DFT results

Task: estimate the r2SCAN+rVV10 result for an ultrathin sheet of trigonal Ge2Te3 (P-31m, trigonal) (1L nanosheet).
Answer: mean distance to the nearest neighbour 2.611 Å, height between the outermost atoms 3.776 Å and lattice constant a 6.917 Å

Task: estimate the DFT-r2SCAN result for the (001) surface plane of tetragonal Ir4LaB4 (P42/n, tetragonal) (5.9 Å thick film).
Answer: mean distance to the nearest neighbour 2.111 Å, distance between the film's outermost nuclei 4.375 Å and shortest distance between two atoms 1.980 Å

Task: estimate the DFT-r2SCAN result for the (10-10) surface plane of hexagonal Ga3PdPt2Mg3 (P-62m, hexagonal) (18.1 Å thick film).
Answer: mean distance to the nearest neighbour 2.604 Å, distance between the film's outermost nuclei 16.50 Å and shortest distance between two atoms 2.488 Å

Q: What does DFT-r2SCAN give for the (110) surface plane of tetragonal hafnium monosulfide (I41md, tetragonal) (3.6 Å thick film)?
A: The mean distance to the nearest neighbour is 2.527 Å, the distance between the film's outermost nuclei is 2.698 Å and the shortest distance between two atoms is 2.496 Å.

Task: estimate the r2SCAN+D3(BJ) result for an ultrathin sheet of tetragonal TaHfSe (P4/nmm, tetragonal) (3 ML).
Answer: mean distance to the nearest neighbour 2.743 Å, height between the outermost atoms 26.71 Å and mean spacing of the layers 9.773 Å

Q: What does DFT-r2SCAN give for the (110) surface plane of tetragonal Al2CuAg3 (P4mm, tetragonal) (4.3 Å thick film)?
A: The mean distance to the nearest neighbour is 2.574 Å, the distance between the film's outermost nuclei is 2.724 Å and the shortest distance between two atoms is 2.442 Å.

Task: estimate the DFT-r2SCAN result for the (11-20) surface plane of hexagonal SnNi2Sb (P-6m2, hexagonal) (9.8 Å thick film).
Answer: mean distance to the nearest neighbour 2.514 Å, distance between the film's outermost nuclei 7.951 Å and shortest distance between two atoms 2.479 Å

Q: What does DFT-PBEsol give for the (10-10) surface of Eu2PBr (R-3m) (3.6 Å film)?
A: The mean distance to the nearest neighbour is 2.859 Å, the distance between the film's outermost nuclei is 6.197 Å and the shortest distance between two atoms is 2.718 Å.

Q: What does DFT-r2SCAN give for the (110) surface of Ti4Fe (I4/m) (15.0 Å film)?
A: The mean distance to the nearest neighbour is 2.518 Å, the distance between the film's outermost nuclei is 13.42 Å and the shortest distance between two atoms is 2.390 Å.

Q: What does DFT-r2SCAN give for the (11-20) surface plane of hexagonal Sr2Zn2GeSn (P-6m2, hexagonal) (8.9 Å thick film)?
A: The mean distance to the nearest neighbour is 2.725 Å, the distance between the film's outermost nuclei is 7.350 Å and the shortest distance between two atoms is 2.403 Å.

Task: estimate the DFT-r2SCAN result for the (110) surface plane of tetragonal CoFe6 (I4/mmm, tetragonal) (7.9 Å thick film).
Answer: mean distance to the nearest neighbour 2.423 Å, distance between the film's outermost nuclei 6.042 Å and shortest distance between two atoms 2.378 Å

Task: estimate the DFT-r2SCAN result for the (110) surface of WPt3Cu2 (P4/mmm) (7.8 Å film).
Answer: mean distance to the nearest neighbour 2.621 Å, distance between the film's outermost nuclei 5.904 Å and shortest distance between two atoms 2.574 Å